First-principles data

compound, symmetry, functional, result
InGaThCl6, P-31c, r2SCAN+rVV10, "electrons per atom (filled shells, Th 6d) 2.0; electrons per atom (filled shells, Th 5f) 0.6; band centre from the valence band top (filled shells, Th 5f) -2.39 eV; electrons per atom (filled shells, Cl 3p) 5.3; band centre from the valence band top (filled shells, Cl 3p) -2.76 eV"
rocksalt protactinium monocarbide, -, r2SCAN meta-GGA, "electrons per atom (filled shells, Pa 6d) 2.7; electrons per atom (filled shells, Pa 5f) 1.4; band centre from the Fermi level (filled shells, Pa 5f) -1.45 eV; electrons per atom (filled shells, C 2p) 2.9; band centre from the Fermi level (filled shells, C 2p) -2.23 eV"